DFT results

formula	symmetry	case	theory	remark	result
Pd$_7$Au$_2$	P$\bar{3}$1m, No. 162	neutral point defect $\mathrm{Pd_{Au}}$, simulation box of 27 atoms	DFT (PBEsol)	-	density of states N(E) averaged over approximately E$_F$ ± 0.4 eV 1.504 states/eV per atom
SrLa$_4$	I4/mmm, No. 139	-	PET-OMat-S (machine-learned potential)	-	bulk modulus K 19 GPa
L21 Zr$_2$TiAl	-	(110)-oriented surface, t$_{film}$ = 7.2 Å	DFT-LDA	-	density of states N(E) averaged over approximately E$_F$ ± 0.2 eV 1.549 states/eV per atom; spin polarization P close to the Fermi level 2.32 %; maximum local spin moment 1.506 μ_B
Sr$_2$AgCu$_3$Sb$_4$	C222, No. 21	-	BEEF-vdW	-	density of states N(E) averaged over approximately E$_F$ ± 0.4 eV 0.309 states/eV per atom
Mg$_2$Tl	P31m, No. 157	neutral point defect $\mathrm{Va_{Tl}}$ (site 1 of 2), simulation box of 54 atoms	HSE06 hybrid DFT	-	density of states N(E) averaged over approximately E$_F$ ± 0.4 eV 0.337 states/eV per atom
ZrRuRhGa	F$\bar{4}$3m, No. 216	(110)-oriented surface, t$_{film}$ = 8.8 Å	HSE06 hybrid DFT	doubtful: it includes the strain energy of another functional's geometry	specific surface energy 2.29 J m⁻²
Cu4SiGe	Imma	-	BLYP	doubtful: it includes the strain energy of another functional's geometry	heat of formation 0.20 eV/atom
Cd$_2$ZnS$_2$Te	Imm2, No. 44	(100)-oriented surface, t$_{film}$ = 8.3 Å	r2SCAN meta-GGA	-	calculated bandgap 1.87 eV
Na$_3$Sr$_3$P$_2$Sb	P$\bar{6}$2m, No. 189	-	DFT (PBEsol)	-	directionally averaged hole effective mass (harmonic mean) 0.358 m_0
InBr2	Pnna	(001) surface, 10.3 Å film	r2SCAN meta-GGA	-	ionisation energy 6.69 eV
Pd2In3	P-3m1	Re substituting for Pd, 1 in 12	r2SCAN+SOC	doubtful	density of states N(E) averaged over approximately E$_F$ ± 0.4 eV 0.327 states/eV per atom
Ba2AuCu3As4	C222	Sn substituting for As (site 1 of 3), 1 in 12	r2SCAN meta-GGA	-	density of states N(E) averaged over approximately E$_F$ ± 0.4 eV 0.350 states/eV per atom